Within r2SCAN+rVV10, a free-standing (010) slab of monoclinic (P21/c) HfO2 with 6 cation layers (bare slab subjected to a biaxial strain of +3%) (remark: not checked against measurements) is found to have an in-plane stress along the 5.24 Å cell edge in the bulk crystal at the same strain (tensile positive) of 9.45 GPa, a σ22 for bulk material strained to match the film (axis 2 in-plane and perpendicular to the 5.24 Å cell edge, tension positive) of 7.59 GPa, a magnitude of the in-plane shearing stress parallel to the cell's 5.24 Å side in a bulk crystal under identical strain of 1.23 GPa, a diagonal component of the surface stress tensor along the 5.24 Å cell edge (tension positive) of 2.72 N/m, a tension-positive surface stress at right angles to the cell's 5.24 Å side of 9.04 N/m and an absolute off-diagonal component of the surface stress tensor, with one axis along the 5.24 Å cell edge of 0.23 N/m.

Within a collision-limit estimate on r2SCAN-D4//PBE0-D3(BJ), the gas-phase reaction Cu(iPr-fmd)2 → Cu(iPr-fmd) + iPr-fmd (iPr-fmd: N,N'-diisopropylformamidinato) (remark: not checked against measurements) is found to have a log10 of the upper limit to the high-pressure-limit rate constant (s⁻¹) at 200 °C of -10.0, a log10 of the upper limit to the high-pressure-limit rate constant (s⁻¹) at 300 °C of -4.5 and a log10 of the upper limit to the high-pressure-limit rate constant (s⁻¹) at 400 °C of -0.7.

polar orthorhombic (Pca21) Hf0.5Zr0.5O2 with Ga on 6.25% of the cation sites and compensating vacancies on 1.56% of the O sites ((111) film at +2% biaxial strain, one quasi-random Hf15Zr15Ga2O63 cell, uniform polarization reversal with the polar and spacer layers swapping roles) was studied in HSE06 on r2SCAN+rVV10 geometries, where its computed energy band gap (at the transition state) equals 5.29 eV.

SiHI3/C54-TiSi2(131) (Si/Ti-terminated, axis convention a < b < c) was studied in detailed balance with unit sticking on optB88-vdW//rev-vdW-DF2 (remark: the same calculation in rev-vdW-DF2 missed its lab check on binding energies; an adsorbate has partly split; some starts fell apart, so it may be short-lived), where its log₁₀ of the desorption rate coefficient in s⁻¹ at 200 °C equals -10.3, its log₁₀ of the desorption rate coefficient in s⁻¹ at 300 °C equals -5.6 and its log₁₀ of the desorption rate coefficient in s⁻¹ at 400 °C equals -2.4.

Within optB88-vdW//rev-vdW-DF2, the atomic N(ads) layer on ZrSi2(021) (Si-term., c < a < b) (slab area 0.92 × 10⁻¹⁴ cm² per cell) (remark: not checked against measurements) is found to have an adlayer formation energy per adsorbate at 1.1/nm², with gas-phase N2 as the reference state of -1.26 eV and an adlayer formation energy per adsorbate at 4.4/nm², with gas-phase N2 as the reference state of -1.15 eV.

the surface reaction BH3_ads → BH2_ads + H_ads on Rh(111) with 23.8 × 10¹⁴ cm⁻² of preadsorbed B (slab area 1.01 × 10⁻¹⁴ cm² per cell) was studied in RPBE//rev-vdW-DF2 (remark: the layer has a lower arrangement that the search missed; the surface itself rearranges; counts from the reactant's rearranged layer; the top may be too high, as its layer is in a higher form than the reactant's), where its energy of the activated complex relative to the reactant in the gas phase equals -1.25 eV and its ΔEa,app (covered − clean), with gas-phase reference states equals 0.75 eV.

Within ωB97M-V//ωB97X-D3(BJ), the reaction TaO(NH2)3(g) + e⁻ → TaO(NH2)2⁻(g) + NH2(g) (remark: not checked against measurements) is found to have a minimum energy thermochemically required for the reaction at 0 K of 3.70 eV.

Within optB88-vdW//rev-vdW-DF2, the dissociation of adsorbed cyclo[CH2CHCHCHCHCH] into adsorbed C6H6 and H on the Ru(0001) surface (remark: the same calculation in rev-vdW-DF2 missed its lab check) is found to have a transition-state energy relative to the adsorbed reactant of 0.53 eV.

the gas-phase reaction YCp3 + HF → YCp2F + CpH was studied in PBE0-D3(BJ), where its magnitude of the imaginary vibrational frequency at the first-order saddle point equals 573 1/cm, its interatomic distance between fluorine and hydrogen in the transition state, for the bond that breaks equals 1.119 angstrom, its interatomic distance between yttrium and carbon in the transition state, for the bond that breaks equals 3.634 angstrom, its TS C-H bond distance (bond being made) equals 1.473 angstrom and its TS Y-F bond distance (bond being made) equals 2.234 angstrom.

Ti-doped polar orthorhombic ZrO2 (Pca2₁) with Ti on 12.5% of cation sites ((001) layer strained biaxially by -2%, random alloy modelled by a single Zr28Ti4O64 SQS, no domain walls, long axis as 1 and polarization direction as 3, fluorite taken as the nonpolar reference) was studied in LDA (remark: not checked against measurements), where its out-of-plane d33,f of a substrate-clamped film equals -2.85 pm/V.

polar orthorhombic (Pca21) HfO2 with Be on 3.12% of the cation sites and compensating vacancies on 1.56% of the O sites ((111) film at +2% biaxial strain, one quasi-random Hf31BeO63 cell) was studied in PBEsol (remark: not checked against measurements), where its a lattice parameter equals 5.275 angstrom, its lattice parameter b equals 5.077 angstrom and its lattice constant c equals 5.057 angstrom.

Within optB88-vdW//rev-vdW-DF2, the reaction AlHI* → AlI* + H* on Al/Co-terminated CoAl(110) (remark: this method puts whole depositions too far uphill) is found to have a surface reaction energy ΔE, each adsorbate in its own cell of -0.16 eV.

Within HSE06 on r2SCAN+rVV10 geometries, iron-doped ZrO2 in the polar Pca2_1 phase, Fe on 6.25% of cation sites with compensating V_O on 1.56% of O sites (zero stress, single Zr30Fe2O63 SQS, homogeneous polarization switching via Pbcm, O ions crossing the cation planes) (remark: not checked against measurements) is found to have a ferroelectric switching barrier of 148.6 meV per formula unit.

the third transition state in the aqueous cleavage of the Ti-O bond of Ti(OH)3-OTi(OH)3 (a cluster model of TiO2) by HCl (3 further explicit waters, etchant at 1 mol/L, its parts already together, a path on which the metal first binds the new group; at this point: Ti-O breaks) was studied in ωB97M-V/SMD//B3LYP-D4, where its WBI of the Ti–O bond to the leaving group equals 0.07, its IAO net charge q(Ti) of the central atom equals 1.40 e and its IAO atomic charge on the departing O atom equals -0.78 e.

Within DD-PBE0, an O vacancy that has trapped two H in amorphous InGaZnO4 (averaged over sites) (remark: a learned potential made the glass; not checked against measurements; some of its traps are shallow in r2SCAN, and may ionise in a larger cell) is found to have an E_CBM - E(2+/0) of -0.17 eV and a (+2/0) charge transition level below the conduction band minimum, after any downhill hop in each charge state of -0.10 eV.

CHCN* dissociation into CH* and CN* on Ni(111) was studied in r2SCAN+rVV10//rev-vdW-DF2 (remark: the same calculation in rev-vdW-DF2 missed its lab check), where its transition-state energy relative to the adsorbed reactant equals 0.77 eV.

a single Mo adatom on Cu(111) with 0.25 ML Ni substituted into the top layer was studied in r2SCAN+rVV10 (remark: not checked against measurements; the added element's arrangement is assumed), where its adatom migration barrier for hopping in the most favourable direction equals 0.381 eV.

Within transition-state theory on optB88-vdW//r2SCAN+rVV10, the reaction O-[C4H12NSi]* + MoOF4 → O-MoOF3* + [C4H12NSi]F at a full inhibitor layer of bis(dimethylamino)dimethylsilane (bound by SiMe2(NMe2)2 + H* → SiC4H12N* + C2H7N; 2.1 per nm²) on amorphous SiO2 with 4.1 OH per nm² (1.45 nm² cell, gas at 10 Pa) (remark: not checked against measurements; one patch of a glass that a learned potential made; the slab has a lower form; with estimated vibrations) is found to have a log₁₀ of the net reaction rate per surface site (s⁻¹) at 250 °C, side reactions ignored of -10.0, a log₁₀ of the net reaction rate per surface site (s⁻¹) at 400 °C, side reactions ignored of -8.0 and a log₁₀ of the net reaction rate per surface site (s⁻¹) at 550 °C, side reactions ignored of -6.7.

the gas-phase reaction Sc(NEtMe)3 + NH3 → Sc(NH2)(NEtMe)2 + HNEtMe was studied in PBE0-D3(BJ) (remark: not checked against measurements; the saddle lies below the separated products; the reactants first form a complex; the barrier from the reactants' complex may be much higher), where its enthalpy of activation, ΔH‡, at T = 298 K for a single step, with separated reactants as the zero of enthalpy equals -66.5 kJ/mol and its ΔS‡ (298 K, 1 bar), one step, relative to separated reactants equals -154 J/(mol K).

Within r2SCAN, Ru migration by the vacancy mechanism in TiN (Fm-3m) (on Ti's site, paired with a vacancy of Ti) is found to have a QTAIM charge of Ru in the ground-state configuration of 0.97 e, a magnetic moment of the ruthenium atom in the minimum-energy configuration of 0.0 μ_B, a ΔV_rel (ground state) of -2.6 Å³ and a nearest ruthenium-nitrogen separation in the lowest-energy state of 2.12 angstrom.

Within CCSD(T)-corrected RPA+rSE//r2SCAN+rVV10, Si(100)-(2×1) with one F on each dimer atom and adsorbed AlCl3 (adsorbed without dissociation, 0.85/nm²) (remark: not checked against measurements; counts from the monomer, though the vapour can be largely dimers; at best metastable, as a reacted form is lower in r2SCAN+rVV10) is found to have an adsorption energy (negative if bound) of -1.02 eV.

Within HSE06 on r2SCAN+rVV10 geometries, molybdenum-doped tetragonal HfO2 (P42/nmc), 12.5% of cation sites occupied by Mo, with compensating vacancies on 6.25% of cation sites (fully relaxed, single Hf26Mo4O64 SQS) (remark: not checked against measurements; the tetragonal cell is distorted, and is tetragonal only on average) is found to have a top of the occupied states relative to that of the polar Pca2_1 phase, anion-aligned of -0.13 eV and a CBO with respect to the polar Pca21 phase, aligned at the anions of -0.18 eV.

Within r2SCAN+rVV10, S-for-P substitution in suspended monolayer black phosphorus (remark: such values missed their lab check) is found to have an E(+/0) - E_VBM of 0.00 eV, an E_CBM - E(+/0) of 1.03 eV, an absolute (+1/0) transition level (vacuum level = 0) of -5.19 eV, an E(0/-) - E_VBM of 1.13 eV, an E_CBM - E(0/-) of -0.09 eV and an absolute (0/-1) transition level (vacuum level = 0) of -4.07 eV.

A Ga atom (bonded to 4 O; 2.42 Å from the defect) at interstitial H (charge +1; as a hydroxyl; nearest metals Zn at 2.3 Å, Ga at 2.4 Å, Ga at 2.7 Å, Zn at 2.9 Å and Zn at 3.1 Å) in amorphous phase of In-Ga-Zn-O with 1:1:2 cation stoichiometry was studied in r2SCAN (remark: not checked against measurements; a learned potential made the glass; includes a lasting rearrangement of the glass; without the cell's charged background, about 0.2 eV higher per unit of positive charge; with the core hole its sign may differ), where its Ga 1s BE shift (initial state only) vs. mean Ga BE of the defect-free film equals 0.10 eV and its defect-induced initial-state shift in the Ga 1s binding energy of the same atom equals 0.18 eV.

Glide on (11-22) with slip vector 1/3[-1-123] in ZnS (P63mc, no. 186) (d = 1.22 Å between the atomic planes on either side of the cut) was studied in r2SCAN (remark: not checked against measurements), where its unstable stacking fault energy γ_usf with in-plane relaxation also allowed equals 1195 mJ/m² and its position of the unstable stacking fault as a fraction of the slip vector (normal and lateral relaxation) equals 0.71.

a freestanding (110)-oriented tetragonal Hf0.5Zr0.5O2 (P42/nmc) thin film with a thickness of 6 cation layers (indices in the a, b, c = 3.6, 3.6, 5.2 Å setting, Hf/Zr alternating plane by plane, after adsorption of 1 HF per side per 26 Å² cell) was studied in r2SCAN+rVV10 (remark: not checked against measurements; it may have no barrier to the lower form; sensitive to the arrangement of H; only metastable), where its abs(E_vac(top face) − E_vac(bottom face)) equals 0.01 eV and its Δ(E_vac − E_VBM) relative to the bare film (bulk VBM, mean of the two faces) equals -0.04 eV.

the gas-phase dissociative electron attachment e⁻ + InMe(OMe)2 → InMe(OMe) + OCH3⁻ was studied in CCSD(T)//ωB97X-D3(BJ) (remark: not checked against measurements), where its minimum energy thermochemically required for the reaction at 0 K equals 1.65 eV.

A Cl atom (in ClMoO2; bonded to Mo) of reacted MoO2Cl2 (split into ClMo (on Mo), 2 × O (on Mo) and Cl (on Mo)) on uncovered (110) face of molybdenum (areal coverage of 0.89 per square nanometer) was studied in RPBE ΔSCF on r2SCAN+rVV10 geometries (remark: its lab check passed, but had no case like this; other products may be lower; a charge-transfer final state, so the main line may lie higher), where its Cl 2p3/2 core-level binding energy (CLBE, Fermi-level reference, aligned to one measured peak) equals 197.85 eV.

Within ωB97X-D3(BJ), the gas-phase ligand exchange Pt(acac)2 + SiH2Cl2 → Pt(acac)Cl + SiH2ClOC(CH3)(CHC(CH3)(O)) (acac: acetylacetonate) is found to have a singlet TS entropy with respect to the isolated reactants (step 1 of 2, 298 K, 1 bar) of -165.7 J/(mol K) and a ΔZPE‡ relative to separated reactants (singlet path, step 1 of 2) of 1.2 kJ/mol.

A vacancy of Ga next to a vacancy of N in wurtzite GaN (P63mc) (charge -1, spin 1/2, about C1 symmetry, nucleus: N with 4 Ga at 1.94 to 1.96 Å, 2.97 Å from the atom with the most spin) was studied in PBEsol on HSE06 geometries, where its ¹⁴N isotropic hyperfine coupling constant equals 2.71 MHz, its nitrogen-14 anisotropic hyperfine parameter (A∥ − a)/2 equals 2.11 MHz, its ¹⁴N quadrupole coupling constant e²qQ/h equals 0.08 MHz and its atomic spin population (Voronoi partitioning) equals 0.039 electrons.

HBr on the unhydroxylated, clean rutile SnO2(110) slab (coverage 0.78 per nm², reacted: split into Br (on Sn) and H (on O), 1 Br-H bond opened) was studied in RPBE-D3//r2SCAN+rVV10 (remark: not checked against measurements; depends on the slab's thickness), where its adsorption energy of the reacted state relative to the gas-phase molecule (negative if exothermic) equals -2.19 eV.

Within B2GP-PLYP-D3(BJ)//ωB97X-D3(BJ), the gas-phase ion-pair formation e⁻ + Zr(OiPr)4 → Zr(OiPr)3⁺ + OiPr⁻ + e⁻ (remark: not checked against measurements) is found to have a minimum energy thermochemically required for the reaction at 0 K of 8.82 eV.